Within RPBE, the W adatom on WSi2(101) (C11b, Si termination) (ideal cut, lowest-energy termination) (remark: the same calculation in r2SCAN missed its lab check on pure metals' adatoms; a lower path may exist; uses lower magnetic states in which it wasn't relaxed; this ideal face wouldn't be stable in equilibrium; may not be converged with the cell's size) is found to have an activation energy of diffusion, formation plus migration (across [010], stoichiometric crystal at 300 °C) of 3.96 eV.